Task: estimate the optB88-vdW//rev-vdW-DF2 result for *CH3C(O)CHC(CH2)O → *CH2C(O)CHC(CH2)O + *H over Ru(0001) (remark: not checked against measurements).
Answer: energy of reaction with all species adsorbed separately -0.53 eV